Computed values

MnCo₄Ga₃ (Pmmm) | r²SCAN (remark: doubtful) | magnetic moment: 0.62 μ_B/atom
CoO (F4̄3m), tetrahedral magnetic structure | LDA | magnetic moment: 0.00 μ_B/atom
Sr₂LaFe₃O₉ (P3̄m1) | r²SCAN | magnetic moment: 0.80 μ_B/atom
V₂OF₅ (C2), -3.6% (001) biaxial strain, out-of-plane dimension fixed | r²SCAN | magnetic moment: 0.38 μ_B/atom
RuCoPbO₆ (P312), uniaxially strained by -2.25% along [0001] | GGA-PBEsol | magnetic moment: 0.11 μ_B/atom
Ti3Ru4Ni2Al3 (P-3m1), P-3m1 order with 33% unlike pairs | LAK | magnetic moment: 0.09 μ_B/atom
Mn₃Co₃Ni₂ (Immm) | HSE (remark: doubtful: the cell isn't fully relaxed) | magnetic moment: 2.27 μ_B/atom
TiNb₃S₄Se₄ (P3m1), external pressure of 4.5 GPa | rVV10 | magnetic moment: 0.07 μ_B/atom
Mn3CdGe2 (P6/mmm) | r²SCAN | magnetic moment: 1.53 μ_B/atom
MgVRh₂ (Fm3̄m) | r²SCAN+SOC | magnetic moment: 0.24 μ_B/atom
Fe₂Au₆Ag (C2/m) | GGA-PBEsol | magnetic moment: 0.72 μ_B/atom
Mg₂CrTaN₄ (P2/m) | TASK | magnetic moment: 0.00 μ_B/atom
Y3Ni2MnAl3 (P-62m) | LDA | magnetic moment: 0.30 μ_B/atom
Co3PdPt2 (Amm2), spins alternating (010) planes | r²SCAN | magnetic moment: 0.00 μ_B/atom
BaSrFe2O6 (P4/mmm), +2.25% shear strain between [001] and [100] | vdW-DF | magnetic moment: 0.72 μ_B/atom
BaCaRuGaO₆ (F4̄3m) | GGA-PBEsol (remark: not the ground state) | magnetic moment: 0.29 μ_B/atom